First-principles data

TM predicts that TiHfS2Se2 (C2/m, monoclinic) (remark: doubtful: it includes the strain energy of another functional's geometry) has an E_f of -1.4 eV atom⁻¹.

BEEF-vdW gives ordered SnSe0.8Te0.2 (I4/mmm, tetragonal) (remark: doubtful: it includes the strain energy of another functional's geometry) an E_f of -0.4 eV atom⁻¹.

DFT (PBEsol) gives Zn2Rh3Sr (P6/mmm, hexagonal) an E_f of -0.3 eV atom⁻¹.

r2SCAN meta-GGA predicts that GaIn4PSb4 (R3m, rhombohedral) has an E_f of -0.2 eV atom⁻¹.